Simulation summary

ScCrAsO6 [P42nm] | DFT-HSE06 | ion-clamped dielectric constant 5.62 | refraction index 2.37 | linear birefringence 0.013 | below-gap reflectance 0.165 | α_el 13.2 Å³ per formula unit
cubic Mn-I boracite (Mn₃B₇O₁₃I) | r2SCAN+U and HSE06 | ion-clamped dielectric constant 3.43 | ionic dielectric constant ε_ion 8.34 | refraction index 1.85 | linear birefringence 0.000 | below-gap reflectance 0.089 | α_el 25.0 Å³ per formula unit
strontium gold oxide (SrAuO₂) [C2/m] | DFT-r2SCAN | ion-clamped dielectric constant 5.79 | ionic dielectric constant ε_ion 8.05 | refraction index 2.41 | linear birefringence 0.484 | below-gap reflectance 0.171 | α_el 9.29 Å³ per formula unit
ZrSrGeO₅ [C2/c] | DFT-HSE06 | ion-clamped dielectric constant 3.42 | refraction index 1.85 | linear birefringence 0.074 | below-gap reflectance 0.089 | α_el 12.1 Å³ per formula unit
scandium titanium oxide (ScTi₂O₅) [Cc] | DFT-HSE06 | ion-clamped dielectric constant 5.29 | refraction index 2.30 | linear birefringence 0.135 | below-gap reflectance 0.155 | α_el 12.7 Å³ per formula unit
gold vanadium selenide (Au₃VSe₄) [P4̄3m] | DFT-HSE06 | ion-clamped dielectric constant 7.71 | refraction index 2.78 | linear birefringence 0.000 | below-gap reflectance 0.221 | α_el 34.8 Å³ per formula unit
barium tantalum molybdenum oxide (Ba₂TaMoO₆) [Fm3̄m] | r2SCAN+U and HSE06 | ion-clamped dielectric constant 5.34 | ionic dielectric constant ε_ion 15.4 | refraction index 2.31 | linear birefringence 0.000 | below-gap reflectance 0.157 | α_el 19.7 Å³ per formula unit
Ba3P2S8 [P-3m1] | r2SCAN and r2SCAN+rVV10 (remark: has imaginary modes) | ion-clamped dielectric constant 4.83 | refraction index 2.20 | linear birefringence 0.023 | below-gap reflectance 0.140 | α_el 44.1 Å³ per formula unit | highest polar LO phonon frequency 634 cm^-1
rubidium gadolinium tungsten oxide (RbGdW₂O₈) [C2/c] | DFT-HSE06 | ion-clamped dielectric constant 3.91 | refraction index 1.98 | linear birefringence 0.052 | below-gap reflectance 0.108 | α_el 19.2 Å³ per formula unit
barium magnesium hafnium sulfide (Ba₂MgHfS₅) [Cmc2₁] | DFT-HSE06 | ion-clamped dielectric constant 5.18 | refraction index 2.28 | linear birefringence 0.179 | below-gap reflectance 0.152 | α_el 31.5 Å³ per formula unit
thallium vanadium sulfide (TlV₅S₈) [Cm] | r2SCAN and PBEsol+U | ion-clamped dielectric constant 21.3 | ionic dielectric constant ε_ion 8.60 | refraction index 4.61 | linear birefringence 2.321 | below-gap reflectance 0.414 | α_el 53.3 Å³ per formula unit
monoclinic SiP₂O₇ | DFT-r2SCAN | ion-clamped dielectric constant 2.61 | ionic dielectric constant ε_ion 3.41 | refraction index 1.62 | linear birefringence 0.006 | below-gap reflectance 0.056 | α_el 9.08 Å³ per formula unit
SrGeS₂ [Pm] | DFT-r2SCAN | ion-clamped dielectric constant 7.92 | ionic dielectric constant ε_ion 14.9 | refraction index 2.81 | linear birefringence 0.649 | below-gap reflectance 0.226 | α_el 15.7 Å³ per formula unit
SnNa₂TeO₆ [P2₁/c] | DFT-r2SCAN | ion-clamped dielectric constant 3.86 | ionic dielectric constant ε_ion 8.20 | refraction index 1.97 | linear birefringence 0.014 | below-gap reflectance 0.106 | α_el 13.3 Å³ per formula unit
Pb₂SiS₄ [P2₁/c] | DFT-HSE06 | ion-clamped dielectric constant 6.52 | refraction index 2.55 | linear birefringence 0.171 | below-gap reflectance 0.191 | α_el 28.0 Å³ per formula unit
GaAlP2 [I-42d] | DFT-HSE06 | ion-clamped dielectric constant 8.03 | refraction index 2.83 | linear birefringence 0.001 | below-gap reflectance 0.229 | α_el 13.7 Å³ per formula unit
Bi₁₀O₂₄Se₃ [C2] | DFT-HSE06 | ion-clamped dielectric constant 4.50 | refraction index 2.12 | linear birefringence 0.102 | below-gap reflectance 0.129 | α_el 73.7 Å³ per formula unit
cesium iron molybdenum oxide (CsFeMo₂O₈) [P3̄] | DFT-HSE06 | ion-clamped dielectric constant 3.20 | refraction index 1.79 | linear birefringence 0.096 | below-gap reflectance 0.080 | α_el 22.3 Å³ per formula unit
potassium magnesium phosphide (KMgP) [P4/nmm] | DFT-r2SCAN | ion-clamped dielectric constant 5.34 | ionic dielectric constant ε_ion 4.86 | refraction index 2.31 | linear birefringence 0.222 | below-gap reflectance 0.157 | α_el 10.6 Å³ per formula unit
Ba₃O₂S [P3̄m1] | DFT-HSE06 | ion-clamped dielectric constant 4.03 | refraction index 2.01 | linear birefringence 0.001 | below-gap reflectance 0.112 | α_el 17.8 Å³ per formula unit
strontium silver zirconium sulfide (Sr₂Ag₂ZrS₅) [C2/m] | DFT-r2SCAN | ion-clamped dielectric constant 7.13 | refraction index 2.67 | linear birefringence 0.321 | below-gap reflectance 0.207 | α_el 36.1 Å³ per formula unit | highest polar LO phonon frequency 346 cm^-1
orthorhombic FeLi₃F₆ | DFT-HSE06 | ion-clamped dielectric constant 2.16 | refraction index 1.47 | linear birefringence 0.034 | below-gap reflectance 0.036 | α_el 6.70 Å³ per formula unit
iron aluminum chromium oxide (FeAlCrO₄) [C2/c] | DFT-HSE06 | ion-clamped dielectric constant 4.09 | refraction index 2.02 | linear birefringence 0.106 | below-gap reflectance 0.114 | α_el 8.57 Å³ per formula unit
rubidium sodium aluminum fluoride (Rb₂NaAl₆F₂₁) [C2] | DFT-r2SCAN (remark: has imaginary modes) | ion-clamped dielectric constant 1.87 | refraction index 1.37 | linear birefringence 0.006 | below-gap reflectance 0.024 | α_el 21.0 Å³ per formula unit | highest polar LO phonon frequency 795 cm^-1